formula  space group  system  functional  remark  result  experiment
Ga3AlN4  P3m1  -0.5% biaxial strain in the (0001) plane  DFT-LDA  -  hole conductivity effective mass (directional harmonic mean) 0.561 m0; ΔE vs. the undeformed cell 0.851 meV/atom; average of the two in-plane principal stresses (tension taken as positive) -2.350 GPa  -
LaAgOS  P4/nmm  -  hybrid DFT (HSE06)  -  calculated band gap E_g 2.2 eV  -
ZnSnN2  R3m  -  MACE-MPA-0 (machine-learned potential)  -  min. optical phonon freq. at Γ (imag. as negative) 82.91 cm-1  -
Ga₅In₂P₇  R3m  -  DFT (PBEsol)  -  cell length a 3.930 Å; lattice constant c 67.68 Å; density ρ 4.376 g/cc; nearest-neighbor distance averaged over all atoms 2.374 Å; min. In–1NN distance 2.475 Å; longest In bond length in the first coordination shell 2.537 Å  -
BiGaIn₂O₆  R3  -  DFT (PBE)  -  single-crystal elastic constant C13 79.09 GPa; single-crystal elastic constant C33 168.8 GPa; single-crystal elastic constant C44 46.88 GPa; Poisson's ratio (Voigt–Reuss–Hill average) 0.329; polycrystalline longitudinal sound velocity 5.114 km/s; polycrystalline shear wave velocity 2.582 km/s  -
Ag₂Sr  Imma  +2% biaxial strain in the (001) plane  DFT (PBE)  -  mean density of states in a window of roughly ±0.2 eV centred on E_F 0.386 states/eV per atom; average of the two in-plane principal stresses (tension taken as positive) 1.028 GPa  -
Co₂Eu₂In  P4/mbm  -  PBE+U  -  cell length a 7.166 Å; lattice constant c 4.522 Å  -
Al₄S₂SeTe  P3m1  -  PBE+D3(BJ)  -  calculated band gap E_g 0.5 eV  -
GaB3N2P2  Amm2  at 1.5 GPa  DFT (PBEsol)  -  cell length a 3.057 Å; b lattice parameter 6.095 Å; lattice constant c 8.798 Å; density ρ 3.892 g/cc; nearest-neighbor distance averaged over all atoms 1.765 Å; min. N–1NN distance 1.618 Å  -
NiSi  Pmmn  -  DFT (r2SCAN)  doubtful: it includes the strain energy of another functional's geometry  ΔE relative to Pnma 61.01 meV/atom  -
corundum-type Ga₂O₃  -  at 3 GPa  HSE06@PBE  -  calculated E_g (direct) 4.403 eV  Ga2O3 (α (corundum), R-3c) at ambient pressure: smallest direct gap 5.3 eV
Ni2GaAl  P4/mmm  -  PET-MAD-S 1.6 (machine-learned potential)  -  average volume per atom 12 Å³ per atom  -